Calculated properties

GGA-PBEsol gives Rb2AlGaSiGe (space group Cm) an energy of formation of -0.09 eV per atom.
PET-MAD-S 1.6 (machine-learned potential) gives CaAl4 (space group I4/mmm) an energy of formation of -0.21 eV per atom.
LDA gives CdBiSbTe (space group R3m) an energy of formation of -0.02 eV per atom.
GGA-PBEsol predicts that TiCu2Sn (space group I4/mmm) has an energy of formation of -0.10 eV per atom.
HSE gives Ca4PI5 (space group C2/m) an energy of formation of -1.77 eV per atom.
r²SCAN gives GaB2P3 (space group P3m1) an energy of formation of -0.26 eV per atom.
TPSS gives AgCu4Sn (space group F-43m) (remark: doubtful: it includes the strain energy of another functional's geometry) an energy of formation of 0.00 eV per atom.
HSE predicts that In5N2PSbAs (space group Cm) has an energy of formation of 0.05 eV per atom.
GGA-PBEsol predicts that YIn4GaN6 (space group C2/m) has an energy of formation of -0.18 eV per atom.
SCAN+rVV10 predicts that Ba4SiGeTe8 (space group Pm) has an energy of formation of -1.19 eV per atom.
r²SCAN gives LaRu2Ga3 (space group P6/mmm) an energy of formation of -0.46 eV per atom.
GGA-PBEsol gives MoNi2 (space group C2/c) an energy of formation of -0.05 eV per atom.